Calculated properties

According to Boltzmann equation in r²SCAN+U, AgCoF₅ [C2/c] (remark: without scattering by spins) has a r2SCAN+U anisotropy ratio (max/min) of the lattice thermal conductivity at 300 K of 1.97, a r2SCAN+U phonon thermal conductivity at 300 K in the direction of poorest heat conduction of 1.32 W/(m·K) and an orientation-averaged phonon thermal conductivity at T = 300 K from r²SCAN+U Boltzmann transport calculations of 2.04 W/(m·K).
According to Boltzmann equation in r²SCAN+U, wolframite-type manganese molybdate (remark: without scattering by spins) has a r2SCAN+U anisotropy ratio (max/min) of the lattice thermal conductivity at 300 K of 2.62, a r2SCAN+U phonon thermal conductivity at 300 K in the direction of poorest heat conduction of 2.72 W/(m·K) and an orientation-averaged phonon thermal conductivity at T = 300 K from r²SCAN+U Boltzmann transport calculations of 4.76 W/(m·K).
According to Boltzmann equation in r²SCAN+U, HoVO₃ [Pnma] (remark: without scattering by spins) has a r2SCAN+U anisotropy ratio (max/min) of the lattice thermal conductivity at 300 K of 1.16, a r2SCAN+U phonon thermal conductivity at 300 K in the direction of poorest heat conduction of 6.19 W/(m·K) and an orientation-averaged phonon thermal conductivity at T = 300 K from r²SCAN+U Boltzmann transport calculations of 6.58 W/(m·K).
According to Boltzmann equation in r²SCAN+U, beta-copper niobate (remark: without scattering by spins) has a r2SCAN+U anisotropy ratio (max/min) of the lattice thermal conductivity at 300 K of 1.53, a r2SCAN+U phonon thermal conductivity at 300 K in the direction of poorest heat conduction of 3.35 W/(m·K) and an orientation-averaged phonon thermal conductivity at T = 300 K from r²SCAN+U Boltzmann transport calculations of 4.47 W/(m·K).